Task: estimate the r2SCAN on HSE06 geometries result for a Mg-for-Hf substitution in HfZrO4 [Pc] (polar orthorhombic phase, Hf and Zr in alternate (001) planes, charge -1, spin 1/2, about C1 symmetry, nucleus: Zr with 7 O at 2.01 to 2.28 Å, 2.28 Å from the atom with the most spin) (remark: the isotropic part lacks core polarization; in a test radical the isotropic part was over 25% off the all-electron value).
Answer: ⁹¹Zr dipolar hyperfine term T (A∥ = a_iso + 2T) 0.26 MHz

Task: estimate the DFT-HSE06 result for Cu on Zr's site in monoclinic ZrO2 [P21/c] (charge +1, spin 1, about C1 symmetry, nucleus: Zr with 7 O at 2.04 to 2.36 Å, 2.36 Å from the atom with the most spin) (remark: hardly checked against measurements for such a metal; a lower, rearranged state exists; the isotropic part lacks core polarization).
Answer: ⁹¹Zr dipolar hyperfine term T (A∥ = a_iso + 2T) -0.32 MHz

Q: What does DD-PBE0 on HSE06 geometries give for an O vacancy in ZrSiO4 [I4_1/amd] (charge -1, spin 1/2, about Cs symmetry, nucleus: Zr with 7 O at 2.11 to 2.29 Å, 3.56 Å from the atom with the most spin) (remark: hardly checked against measurements for such a metal; the orbital term is left out, and may be large; the isotropic part lacks core polarization)?
A: The ⁹¹Zr dipolar hyperfine term T (A∥ = a_iso + 2T) is 0.58 MHz.